Computed values

1. KWMo2Te3 in P2_1/m, monoclinic: DFT-r2SCAN volume 27.5 Å³/atom